DFT results

With LAK on r2SCAN geometries, we obtain for an O atom (bonded to 1 In, 1 Ga and 2 Zn; 3.43 Å from the defect) at interstitial H (charge -1; as H on metal; nearest metals Ga at 1.6 Å, In at 2.1 Å, In at 2.7 Å, Zn at 3.3 Å and In at 3.4 Å) in am-InGaZnO₄ (remark: such values missed their lab check; a learned potential made the glass; usually not the lowest form at this charge) a ¹⁷O quadrupolar coupling constant C_Q of -3.14 MHz.